DFT results

Task: estimate the HSE06 result for the Ga<sub>Si</sub>–Sn<sub>Si</sub> pair in diamond cubic silicon in Fd-3m, cubic (charge 0, spin 1/2, about C3v symmetry, nucleus: Si with 3 Si at 2.34 to 2.36 Å and 1 Ga at 2.36 Å, 3.94 Å from the atom with the most spin, mean of 3 alike) (remark: probably depends on the cell's size).
Answer: ∫(ρ↑ − ρ↓) dV over the atom's Voronoi cell 0.024 electrons, integrated p spin density inside the atomic PAW sphere 0.009 electrons and integrated d spin density inside the atomic PAW sphere 0.002 electrons